When Pd<sub>3</sub>V<sub>2</sub>S<sub>8</sub> (space group Pbam, #55) is calculated with an independent-particle absorption spectrum (r2SCAN, shifted to HSE06's gap), the electronic contribution to the relative permittivity at the independent-particle level is 14.08, the static birefringence Δn (IPA) is 0.227, the n(0) (IPA) is 3.75, the polarization anisotropy of the absorption onset is 0.08 eV and the calculated optical absorption edge minus bandgap is 0.11 eV.